Simulation summary

When Ni interstitial at the In-core 90° Shockley partial dislocation in indium(III) phosphide (F-43m, #216) (Burgers vector 1/6⟨112⟩, line along ⟨110⟩, glide plane (111), core structure: glide set, with the double-period reconstruction, one defect per 16.7 Å of line) is calculated with r²SCAN (remark: this method missed its lab check in Si; the clean core has a lower form, which was corrected for), the defect–dislocation binding energy for q = 0, positive for attraction is 0.62 eV.
When the gas-phase oxidative addition Pt(CH3)2(CO)2 + HI → PtH(CH3)2I(CO)2 is calculated with r²SCAN-D4//ωB97X-D3(BJ) (remark: the same calculation in ωB97M-V missed its lab check on activation energies), the enthalpy of the singlet transition state relative to the separated reactants at 298 K is 61.6 kJ mol⁻¹.